LAK on r2SCAN geometries run on amorphous InGaZnO₄, O atom (bonded to 1 In, 2 Ga and 1 Zn; 3.50 Å from the defect) at interstitial H (charge +1; as a hydroxyl; nearest metals Zn at 2.2 Å, Zn at 2.4 Å, Zn at 2.7 Å, In at 2.7 Å and In at 2.9 Å) (remark: such values missed their lab check; a learned potential made the glass; the sign means little, as η is near 1) finished: ¹⁷O quadrupolar coupling constant C_Q = -3.50 MHz
LAK on r2SCAN geometries run on non-crystalline In–Ga–Zn oxide with [In]:[Ga]:[Zn] = 3:1:1, O atom (neighbours Ga at 1.88 Å (which has 4 O), In at 2.10 Å (4 O), In at 2.12 Å (5 O); 2.56 Å from the defect) at an O vacancy (charge +2; the missing O was bonded to 3 In; nearest metals In at 2.6 Å, In at 2.6 Å, In at 2.7 Å, In at 3.1 Å and In at 3.5 Å) (remark: such values missed their lab check; a learned potential made the glass) finished: ¹⁷O quadrupolar coupling constant C_Q = 5.07 MHz, ηQ = 0.34